Formula; Symmetry; Case; Method; Remark; Result
anatase-type SnO2; I41/amd, no. 141; under uniaxial strain of +3% in the [001] direction, other dimensions fixed; DFT-LDA; -; "energy relative to the unstrained structure 7.116 meV atom⁻¹; uniaxial stress (tension positive) 6.069 GPa"
Fe2Co3Ni3; Pmmm; +4.5% biaxial strain in the (001) plane, other dimensions held; MEAM (force field); -; "energy relative to the unstrained structure 56.19 meV atom⁻¹; average of the two in-plane principal stresses (tension taken as positive) 15.82 GPa"
cubic Cs3AlF6; -; uniaxially strained by -0.5% along [110]; r2SCAN meta-GGA; -; "energy relative to the unstrained structure 0.033 meV atom⁻¹; uniaxial stress (tension positive) -0.104 GPa"
Sr3ZrHf2O9; P4/mmm, no. 123; ε_biax = -0.75% in the (110) plane; MACE-MPA-0 (machine-learned potential); -; "energy relative to the unstrained structure 1.600 meV atom⁻¹; average of the two in-plane principal stresses (tension taken as positive) -2.401 GPa"
ordered NiGe0.5Si0.5; Pmc21, no. 26; under uniaxial strain of -3.6% in the [100] direction, other dimensions fixed; r2SCAN meta-GGA; doubtful: it includes the strain energy of another functional's geometry; energy relative to the unstrained structure 15.78 meV atom⁻¹
ordered RuGe0.75Sn0.25; R3, no. 146; ε_biax = +0.8% in the (0001) plane; MACE-MPA-0 (machine-learned potential); -; "energy relative to the unstrained structure 1.943 meV atom⁻¹; average of the two in-plane principal stresses (tension taken as positive) 2.484 GPa"
thortveitite (Sc2Si2O7); C2/m, no. 12; -3% biaxial strain parallel to (001), zero out-of-plane strain; SevenNet-l3i5 (machine-learned potential); -; "energy relative to the unstrained structure 24.86 meV atom⁻¹; average of the two in-plane principal stresses (tension taken as positive) -11.79 GPa"
ordered CuZnAs0.25P0.75; P-43m, no. 215; ε_biax = +1.5% in the (001) plane; DFT (PBE); doubtful; energy relative to the unstrained structure 1.441 meV atom⁻¹
ordered Li3OCl0.5Br0.5; P4/mmm, no. 123; uniaxially strained by +2.4% along [001]; MACE-MPA-0 (machine-learned potential); -; "energy relative to the unstrained structure 1.603 meV atom⁻¹; uniaxial stress (tension positive) 1.674 GPa"
CrTiCN; P4/mmm, no. 123; uniaxially strained by -3% along [100]; PET-OMat-S (machine-learned potential); not the ground state; "energy relative to the unstrained structure 7.159 meV atom⁻¹; uniaxial stress (tension positive) -8.405 GPa"
corundum-type In2O3; R-3c; -1% biaxial strain in the (11-20) plane; DFT (PBEsol); -; "energy relative to the unstrained structure 2.130 meV atom⁻¹; average of the two in-plane principal stresses (tension taken as positive) -2.426 GPa"
WTiCN; P-3m1, no. 164; ε_biax = -1.5% in the (0001) plane; SevenNet-l3i5 (machine-learned potential); -; "energy relative to the unstrained structure 10.33 meV atom⁻¹; average of the two in-plane principal stresses (tension taken as positive) -11.41 GPa"
GeScSb3S7; P3m1, no. 156; uniaxially strained by -1% along [0001]; DFT (PBEsol); doubtful: it includes the strain energy of another functional's geometry; energy relative to the unstrained structure -1.003 meV atom⁻¹
Sc2In2AlN5; R3m; +2.4% biaxial strain in the (0001) plane; DFT (PBE); -; "energy relative to the unstrained structure 17.20 meV atom⁻¹; average of the two in-plane principal stresses (tension taken as positive) 9.474 GPa"
W5Mo; Cmmm; -1% uniaxial strain along [100]; DFT (PBE); -; "energy relative to the unstrained structure 1.871 meV atom⁻¹; uniaxial stress (tension positive) -3.953 GPa"
ordered CuIn0.5Ga0.5O2; P-3m1, no. 164; uniaxially strained by +1.5% along [0001]; DFT (PBEsol); -; "energy relative to the unstrained structure 2.755 meV atom⁻¹; uniaxial stress (tension positive) 4.882 GPa"
ordered PbSe0.2Te0.8; R-3m, no. 166; uniaxially strained by -4.5% along [11-20]; MACE-MPA-0 (machine-learned potential); -; "energy relative to the unstrained structure 9.288 meV atom⁻¹; uniaxial stress (tension positive) -1.888 GPa"
ordered Ba0.5Sr0.5TiO3; Fm-3m, no. 225; shear strain of +2.25% between the [001] and [110] directions; rigid-ion Morse (force field); -; "energy relative to the unstrained structure 2.527 meV atom⁻¹; τ 2.888 GPa"
pyrochlore AgTaO3; Fd-3m, no. 227; ε_biax = +1.2% in the (110) plane; DFT (PBE); -; "energy relative to the unstrained structure 2.984 meV atom⁻¹; average of the two in-plane principal stresses (tension taken as positive) 2.718 GPa"
ordered Sn0.25Si0.75; R3m, no. 160; uniaxially strained by +3% along [0001]; DFT (PBEsol); -; "energy relative to the unstrained structure 8.916 meV atom⁻¹; uniaxial stress (tension positive) 4.013 GPa"
ordered Ge0.875Si0.125; P3m1, no. 156; ε_biax = -0.5% in the (0001) plane; Tersoff (force field); -; "energy relative to the unstrained structure 0.647 meV atom⁻¹; average of the two in-plane principal stresses (tension taken as positive) -0.948 GPa"
wurtzite AlP; P63mc; +2% biaxial strain in the (0001) plane; r2SCAN meta-GGA; -; "energy relative to the unstrained structure 10.13 meV atom⁻¹; average of the two in-plane principal stresses (tension taken as positive) 3.883 GPa"
K3TaO8; I-42m, no. 121; ε_biax = +1.5% in the (001) plane; DFT (PBEsol); -; "energy relative to the unstrained structure 1.972 meV atom⁻¹; average of the two in-plane principal stresses (tension taken as positive) 1.335 GPa"
layered LiCoO2; -; +3% biaxial strain parallel to (0001), zero out-of-plane strain; vdW-DF2; -; "energy relative to the unstrained structure 18.25 meV atom⁻¹; average of the two in-plane principal stresses (tension taken as positive) 10.43 GPa"